Q: What does rev-vdW-DF2 give for SiMe3F adsorbed on bare cubic TaN(100), distorted (coverage 0.65 × 10¹⁴ cm⁻², molecular state) (remark: the thin slab distorts; the surface is metastable, as it has a lower form; at best metastable, as a reacted form is lower in r2SCAN+rVV10)?
A: The shortest bond from adsorbate F to surface Ta is 2.30 Å.